[optB88-vdW] ordered W₀.₅Mo₀.₅N (Imm2, #44), (100) slab, 8.6 Å film (remark: doubtful: it includes the strain energy of another functional's geometry): surface energy per unit area = 2.2 J m⁻²
[DFT-PBE] HfZrCN (P4/mmm, #123), (110) slab, 9.2 Å film (remark: doubtful: it includes the strain energy of another functional's geometry): surface energy per unit area = 1.5 J m⁻²
[DFT-PBEsol] ZrN (P6₃/mmc, #194), (101̄0) slab, 11.0 Å film: surface energy per unit area = 1.8 J m⁻²
[SevenNet-0 (machine-learned potential)] KLaHf₂O₆ (Imm2, #44), (100) slab, 8.8 Å film (remark: doubtful: the cells may differ in a second way, such as a distortion that only some of them made, so their differences needn't come from the stated change): surface energy per unit area = 1.1 J m⁻²